DFT results

Ni3Mg5O8 (No. 166) / r²SCAN (remark: doubtful: two programs disagree under PBEsol) / theoretical widest band gap in the vicinity of the Fermi level 2.628 eV / theoretical energy gap between occupied and unoccupied states 2.628 eV
AlGa3Sc2N6(100) slab (No. 12), thickness t = 13.6 Å / mBEEF (remark: doubtful: it includes the strain energy of another functional's geometry) / specific surface energy 2.1 J/m²
FeIr5 (Cm), (010) surface, 8.1 Å film / MACE-MPA-0 (machine-learned potential) / specific surface energy 2.7 J/m²
NiCoTaSi3 (No. 160) / MACE-MPA-0 (machine-learned potential) / lowest ω_opt(Γ) (< 0 if imaginary) 98.52 cm-1
ZnCu2Sr2 (No. 71) / HISS / electronic DOS in a window of about ±0.2 eV centered on the Fermi energy 0.427 states/eV per atom
Ru12Mo3W (No. 187), V_Ru (q = 0) (next to 3 Mo, 8 Ru and 1 W), 48-atom host supercell / r2SCAN+D3(BJ)-ATM+SOC / electronic DOS in a window of about ±0.4 eV centered on the Fermi energy 0.959 states/eV per atom
GaInGe2Te6 (No. 149) / rVV10 / V/N 32 Å³/atom
SrRa2Po3(10-10) slab (No. 164), thickness t = 13.1 Å / HSE (remark: doubtful: the cell's symmetry or starting geometry may have kept it from a lower structure) / IP 4.1 eV